Q: What does harmonic transition-state theory on rev-vdW-DF2 give for bond scission in CH3OH* to give CH3* and OH* on Mo(110) with a pre-existing CH2CHCHCH2 adlayer of density 1.8 nm⁻² (slab cell with a surface area of 1.12 nm²) (remark: this method missed its lab check on clean surfaces' barriers; the layer has a lower arrangement that the search missed)?
A: The log10 of the forward rate constant in s⁻¹ (200 °C) is 4.4, the log10 of the forward rate constant in s⁻¹ (300 °C) is 6.1, the log10 of the forward rate constant in s⁻¹ (400 °C) is 7.3 and the log10 of the backward rate constant in s⁻¹ (300 °C, per site at unit coverages) is -11.2.

Task: estimate the harmonic transition-state theory on optB88-vdW//rev-vdW-DF2 result for the reaction CH3CH2CH2CH3* → CH3CH2CH2CH2* + H* on Ir(100) (remark: the same calculation in rev-vdW-DF2 missed its lab check on barriers).
Answer: log10 of the forward rate constant in s⁻¹ (200 °C) 8.0, log10 of the forward rate constant in s⁻¹ (300 °C) 8.8, log10 of the forward rate constant in s⁻¹ (400 °C) 9.3, log10 of the backward rate constant in s⁻¹ (300 °C, per site at unit coverages) 6.2 and log10 of the reaction probability per collision from the gas (300 °C) -1.3

Q: What does harmonic transition-state theory on rev-vdW-DF2 give for the reaction Rh(EtCp)(CO)2* + O* → Rh(EtCp)(CO)* + CO2* on Rh(111) precovered with 7.6 O per nm² (slab cell with a surface area of 1.57 nm²) (remark: this method missed its lab check on clean surfaces' barriers; the layer rearranges into a higher form than its reference, and a lower one may exist; the layer has a lower arrangement that the search missed; the search may have missed a lower arrangement of the layer; may be too fast, as any rise to the separated fragments isn't counted)?
A: The log10 of the forward rate constant in s⁻¹ (200 °C, per site at unit coverages) is 2.5, the log10 of the forward rate constant in s⁻¹ (300 °C, per site at unit coverages) is 4.3 and the log10 of the forward rate constant in s⁻¹ (400 °C, per site at unit coverages) is 5.5.

Task: estimate the harmonic transition-state theory on optB88-vdW//rev-vdW-DF2 result for the step CH3CH(CH3)OH* → CH3CH(CH2)OH* + H* on DMPD-precovered Ru(0001) (1.3 DMPD/nm²) (1.59 nm² cell, dmpd: 2,4-dimethylpentadienyl) (remark: the same calculation in rev-vdW-DF2 missed its lab check on clean surfaces' barriers; may be too fast, as any rise to the separated fragments isn't counted).
Answer: log10 of the forward rate constant in s⁻¹ (200 °C) 4.9, log10 of the forward rate constant in s⁻¹ (300 °C) 6.1 and log10 of the forward rate constant in s⁻¹ (400 °C) 7.0